SnPb3S3Se (#47); r2SCAN; average bond length from Sn to its 6 closest atoms: 2.973 Å